Calculated properties

Formula & Symmetry & Theory & Result \\
\hline
Fe$_2$O(BO$_3$) & P2$_1$/c, #14 & r2SCAN+U+rVV10 & calculated density 4.48 g/cm3; formation energy with respect to competing phases 24 meV per atom \\
ordered Mg$_{0.4}$Cd$_{0.6}$Se & Cmc2$_1$, #36 & DFT (r2SCAN) & maximum longitudinal piezoelectric stress coefficient 0.31 C m⁻²; highest longitudinal piezoelectric charge constant 7.2 pC/N; g$_{33}$,max 89.2 mV m/N; maximum shear piezoelectric coefficient 10.9 pC/N; piezoelectric d coefficient for hydrostatic loading 0.3 pC/N; highest piezoelectric coupling k² for thickness-longitudinal vibration 1.5 % \\
chalcopyrite AgAlS$_2$ & - & hybrid DFT (HSE06) & minimum vertical separation between the two lowest conduction bands near the CBM (HSE06, up to 5 eV) 0.58 eV \\
SrAl2O4 & P21 & DFT (r2SCAN) & lattice contribution to the thermal conductivity along a at 300 K (Boltzmann transport, r2SCAN functional) 2.85 W/(m·K); κ$_{lat}$,b (300 K, BTE, r2SCAN) 2.51 W/(m·K); lattice thermal conductivity along the c axis at 300 K (BTE, r2SCAN) 2.82 W/(m·K); r2SCAN BTE mean free path Λ$_{50}$ at 50% thermal conductivity accumulation at 300 K 30.6 nm; isotope-pure κ$_{ph}$ at T = 300 K, averaged over directions (BTE, r2SCAN) 2.73 W/(m·K); four-phonon scattering fraction for heat-carrying modes at 300 K from the Boltzmann transport equation with r2SCAN 9.5 % \\